rhombohedral CdAlPSe (space group R3m, #160)
functional: B1WC
mean atomic volume: 23.4 Å³/atom